Simulation summary

TaFeGe (space group P-62m) was studied in HSE, where its computed band-gap energy equals 0.00 eV.
A (110) surface slab of Sc3BC3 (slab thickness of about 12 Å, surface indexed in the ordered cell) was studied in HSEsol+SOC, where its computed band-gap energy equals 0.00 eV.
Within r²SCAN, the (101) surface of Y5PtZn4 (space group P4/mmm) (3.5 Å film) is found to have a computed band-gap energy of 0.00 eV.
Within HSE, the (100) surface of NbAuAl (space group I4mm) (8.9 Å film) is found to have a computed band-gap energy of 0.00 eV.
Within r²SCAN, WTi3Mo2C6 (100) (space group C2/m) (film 9.2 angstroms in thickness) is found to have a computed band-gap energy of 0.00 eV.
Within HSEsol, ZrTa2Nb3 (110) (space group P4/mmm) (film 4.7 angstroms in thickness) is found to have a computed band-gap energy of 0.00 eV.
AgAu2Sn (space group Cmc21) was studied in HSE, where its computed band-gap energy equals 0.00 eV.
LiCeSn2 (space group Cmcm) was studied in PBEsol+SOC, where its computed band-gap energy equals 0.00 eV.
Within optB88-vdW, Sc4Ir2Rh (0001) (space group R-3m) (film 21.9 angstroms in thickness) is found to have a computed band-gap energy of 0.00 eV.
Within HSE, ZrTiSn (100) (space group P4/nmm) (film 9.9 angstroms in thickness) is found to have a computed band-gap energy of 0.00 eV.
RbLi2F3 (100) (space group Immm) (film 3.8 angstroms in thickness) was studied in GGA-PBEsol, where its computed band-gap energy equals 5.85 eV.
Within TASK, NiHfAs2 (space group Pnma) is found to have a computed band-gap energy of 0.00 eV.
Within r2SCAN+SOC, Ba2PtSi (11-20) (space group R3m) (film 6.5 angstroms in thickness) is found to have a computed band-gap energy of 0.00 eV.
Zr6PdIn (100) (space group I4/mmm) (film 4.4 angstroms in thickness) was studied in WC, where its computed band-gap energy equals 0.00 eV.
Within HSE, BaSr2Au3O6 (space group C2/m) is found to have a computed band-gap energy of 0.00 eV.
The (100) surface of Ca2Pd3 (space group P4/mbm) (10.5 Å film) was studied in HISS, where its computed band-gap energy equals 0.00 eV.
ScWN3 (space group P21/m) was studied in HSE, where its computed band-gap energy equals 2.63 eV.
Within HSE, BaMgAg2In (100) (space group I-4m2) (film 4.5 angstroms in thickness) is found to have a computed band-gap energy of 0.00 eV.
Within HISS, pyroxene-type BiGaO3 is found to have a computed band-gap energy of 3.75 eV.
Within MVS, NbMo2Al8 (100) (space group C2/m) (film 13.6 angstroms in thickness) is found to have a computed band-gap energy of 0.00 eV.
Within SG4, the (001) surface of Hf5TaRu6 (space group Immm) (13.6 Å film) is found to have a computed band-gap energy of 0.00 eV.
A sheet of VSn2Se6 (space group P-31m) (2 layers) was studied in MS0, where its computed band-gap energy equals 0.00 eV.
YRhBi2 (space group C2/m) was studied in r²SCAN, where its computed band-gap energy equals 0.00 eV.
Within HSE, D019 WIr3 (10-11) (film 12.9 angstroms in thickness) is found to have a computed band-gap energy of 0.00 eV.